DFT results

A surface W atom (bonded to 10 W, and to 2 C and Ru of the adsorbate; 0.1 Å above the adsorbate-free surface's top heavy atom) beside intact adsorbed (2,4-dimethylpentadienyl)(ethylcyclopentadienyl)ruthenium on uncovered (110) face of tungsten (surface concentration Γ = 0.88 nm⁻²) was studied in PBEsol ΔSCF on r2SCAN+rVV10 geometries (remark: its lab check passed, but had no case like this; partly dissociated, with a bond stretched by over 18%), where its W 4f7/2 core-level binding energy relative to E$_{F}$ (calibrated against one experimental peak) equals 31.36 eV and its W 4f7/2 binding energy shift relative to the substrate peak equals -0.03 eV.